First-principles data

| Crystal | Case | Theory | Remark | (+1/-1) charge transition level above the Si VBM [eV] | (0/-1) charge transition level above the Si VBM [eV] |
|---|---|---|---|---|---|
| V_N near the Si3N4/Si(111) interface | at a depth of 4.5 Å in amorphous Si3N4 from interface 1, 3-fold coordinated by Si | DFT-r2SCAN | one site in one model; one charge is only metastable; the same calculation in HSE06 missed its lab check | -0.22 | -0.68 |